Calculated properties

Pd₂Se₃ (space group R-3), no spin by r²SCAN+rVV10 → formation energy from the elements -0.30 eV atom⁻¹
GeRuO₃ (space group Cmc2₁) by DFT (r2SCAN) → formation energy from the elements -1.40 eV atom⁻¹
La₂YRhO₆ (space group P2₁/m) by DFT (r2SCAN) → formation energy from the elements -3.04 eV atom⁻¹
Zn₃PtO₅ (space group Pmn2₁) by r²SCAN+rVV10 → formation energy from the elements -1.35 eV atom⁻¹
NiIrSbO6 (space group P42nm) by r²SCAN+U → formation energy from the elements -1.30 eV atom⁻¹
InSn₂As (space group Pmmn) by r²SCAN+rVV10 → formation energy from the elements -0.10 eV atom⁻¹
MgNiGe₃As₄ (space group P6₃/mmc) by r²SCAN+rVV10 → formation energy from the elements 0.12 eV atom⁻¹
ScHfSi (space group P4/nmm) by DFT (r2SCAN) → formation energy from the elements -0.62 eV atom⁻¹
Cr₆B (space group Pmmm) by DFT (r2SCAN) → formation energy from the elements -0.08 eV atom⁻¹
Sc₃O₄ (space group C2/c) by DFT (r2SCAN) → formation energy from the elements -3.59 eV atom⁻¹
Ir₄Si₃ (space group P-3m1) by DFT (r2SCAN) → formation energy from the elements -0.59 eV atom⁻¹
Cr₂Mo₂Te₅ (space group P-1) by r²SCAN+rVV10 → formation energy from the elements -0.32 eV atom⁻¹